Calculations on CrTiCP [Pm] with PBEsol yield a density of states within about 0.4 eV of the Fermi level of 0.664 states/eV per atom. With r2SCAN, we obtain for VZrTi2Si8 [Amm2] a density of states within about 0.4 eV of the Fermi level of 0.348 states/eV per atom.